DFT results

Formula & Space group & Case & Method & Onset of strong absorption (10 per μm) [eV] & Reflectance at 589 nm [%] & Refractive index at 589 nm & Extinction coefficient at 589 nm & Refractive index at 193 nm & Extinction coefficient at 193 nm \\
\hline
monoclinic Pb$_{2}$SnZnS$_{4}$ & Pm, no. 6 & - & GGA-PBEsol & 1.998 & 36.71 & 3.952 & 0.674 & 1.397 & 1.834 \\
monoclinic TeSe$_{3}$O$_{8}$ & Pm, no. 6 & under uniaxial strain of +1% in the [010] direction & r2SCAN+D3(BJ) & 4.308 & 14.16 & 2.207 & 0.000 & 2.164 & 1.506 \\
2H delafossite YCuO$_{2}$ & - & - & MN15-L & 3.035 & 16.21 & 2.348 & 0.000 & 2.181 & 0.703 \\
SO3 & P-421c & - & r2SCAN+D3(BJ) & 7.248 & 6.468 & 1.682 & 0.000 & 2.002 & 0.003 \\